DFT results

r²SCAN gives the crystalline RuTa/amorphous ZrO<sub>2</sub> interface (remark: a learned potential made the glass; this method failed its lab check) an effective work function of 3.828 eV.

r²SCAN with hybrid band edges predicts that an amorphous Ca<sub>0.7</sub>Si<sub>0.3</sub>O<sub>0.95</sub>N<sub>0.24</sub>/GaN gate stack (remark: a learned potential made the glass) has a valence-band offset ΔE<sub>v</sub> (barrier for holes) of 0.144 eV.

r²SCAN+rVV10 predicts that PtIn<sub>2</sub> (110)/CaSO<sub>4</sub> (100) (remark: this method failed a lab check: work of separation) has a work of interfacial separation of 0.41 J m-2.

r²SCAN gives VIr on top of GaN (000-1) an interfacial energy σ of 0.79 J m-2.